When an O atom (neighbours In at 2.02 Å (which has 4 O), In at 2.10 Å (6 O), In at 2.24 Å (4 O); 3.09 Å from the defect) at an O vacancy holding one H (charge 0; as H on metal; the missing O was bonded to 1 In, 1 Ga and 1 Zn; nearest metals Ga at 1.6 Å, In at 1.8 Å, Ga at 2.6 Å, Ga at 3.5 Å and Ga at 3.6 Å) in InGaZnO₄ (amorphous) is calculated with LAK on r²SCAN geometries (remark: a learned potential made the glass; the structure isn't a minimum in HSE06; this form is never the stable one in HSE06), the net s spin on the atom (in its PAW sphere) is 0.007 electrons and the net p spin on the atom (in its PAW sphere) is 0.059 electrons.